First-principles data

At the HSE06 level, ZrSc₂N₃ (space group #71) shows a DOS within ~0.2 eV of EF of 0.159 states/eV per atom.

According to r²SCAN, substitutional Ru on the Ta site in M'-TaYO₄ (substitution level 1/4) (remark: doubtful: differences from other cells or methods may come from unequal k-meshes, smearings or other settings) has a maximum spin magnetic moment on a single atom of 1.641 μB.

According to r²SCAN, substitutional H on the O site in cubic TiSrO₃ (space group #221) (substitution level 1/24) has a unit cell dimension a of 3.909 angstrom, a mean distance between the dopant and its 2 nearest neighbours of 2.019 angstrom and a relative change in mean atomic volume of 0.179 %.

At the optB88-vdW level, the (100) surface of Pd7CuAs2 (space group I4/mmm) (5.9 Å film) shows a DOS within ~0.2 eV of EF of 0.433 states/eV per atom.

At the GGA-PBEsol level, TlSmTe₂ (space group #166) shows an E_form of -0.94 eV per atom.

According to vdW-DF2, substitutional vanadium on the W site (5-fold site) in W₂Ag₂O₇ (space group #2) (substitution level 1/8) (remark: doubtful: it includes the strain energy of another functional's geometry) has an energy of substitution of 0.90 eV.

According to r²SCAN+D4, AlCu₃Ca₂ (space group #194) has a calculated electronic band gap of 0.00 eV.

According to HSE06, the (010) facet of SnPb₃S₄ (space group #12) (4.1 Å slab) has a calculated smallest valence-to-conduction band gap at the same k-point of 2.345 eV.

According to GGA-PBEsol, Co4AsP3S4 (space group Cm) has an E_form of -0.66 eV per atom.

At the N12 level, substitutional S on the Cl site (site 2 of 2) in Pb₂AgLiCl₆ (space group #146) (substitution level 1/18) shows a calculated widest band gap in the vicinity of the Fermi level of 2.887 eV and a calculated ε(lowest unoccupied) − ε(highest occupied) of 0.160 eV.

According to GGA-PBEsol, a substitutional Ga atom in alpha-Co (space group #194) (substitution level 1/36) (remark: doubtful) has a total magnetic moment per cell of 54.33 μB.

At the HSE06 level, a (001) film of MgAs2 (about 8 Å thick, with P for the outermost As) shows a conduction band minimum below the vacuum level of 3.35 eV.

According to MACE-MPA-0 (machine-learned potential), Sn substituting for Al (next to 6 Al, 1 Pt and 7 Rh) in Rh5PtAl6 (space group C2/m) (1 in 18) (remark: doubtful: it relaxed to a cell whose proportions differ from the given one's by over 8%) has an energy of substitution of 2.03 eV.

At the r²SCAN level, a neutral Mo vacancy in Mo2C (space group Pnnm) (24-atom cell) shows an average outward movement of the atoms coordinating the defect site of -0.015 angstrom and a maximum displacement of a host atom from its unrelaxed position of 0.147 angstrom.

According to GGA-PBEsol, a neutral Sc-site vacancy (5-fold site) in Sc₅Se₄ (space group #87) (27-atom supercell) has a DOS within ~0.4 eV of EF of 0.803 states/eV per atom.

At the HSE06 level, the (100) facet of Na₂RbSbO₄ (space group #121) (8.9 Å slab) shows a calculated electronic band gap of 4.15 eV.

According to r²SCAN, PdMoV₂ (space group #123) has a unit cell dimension a of 3.082 angstrom, a c of 6.013 angstrom, a volumetric mass density of 8.843 g/cc, an average nearest-neighbor distance of 2.620 angstrom and a shortest interatomic distance d_min of 2.592 angstrom.

At the r²SCAN level, SrSbVO₅ (space group #2) shows a conduction-band effective mass of 2.51 m0.

According to r²SCAN+D3(BJ)-ATM, an isolated sheet of Ga₂InTeSe₂ (space group #8) (thickness 1 layer) (remark: doubtful) has a conduction band minimum below the vacuum level of 3.79 eV.

According to rMS-RPBEl, a neutral Rh vacancy in YRhBC (space group P4/nmm) (32-atom cell, from the pure elements) (remark: doubtful: it includes the strain energy of another functional's geometry) has a ΔEf of 1.17 eV.

According to r²SCAN, the (101̄0) facet of Au₂Nb (space group #191) (4.0 Å slab) has a DOS within ~0.2 eV of EF of 1.281 states/eV per atom.

At the HSE03 level, the (100) facet of Zn₂MnN₃ (space group #36) (9.4 Å slab) (remark: not the ground state; doubtful: this k-mesh is coarse for a metal) shows a conduction band minimum below the vacuum level of 4.28 eV.

According to vdW-DF-C09, In₃MgLa₃Sr (space group #160) (remark: doubtful: it includes the strain energy of another functional's geometry) has an energy of mixing ΔE_mix (reference states: La₄MgIn₃ and Sr₄MgIn₃, both in space group R3̄m) of 8.764 meV/atom.

According to r²SCAN, the (100) facet of AlAg₂BSe₄ (space group #82) (14.4 Å slab) has an ionization energy of 5.75 eV.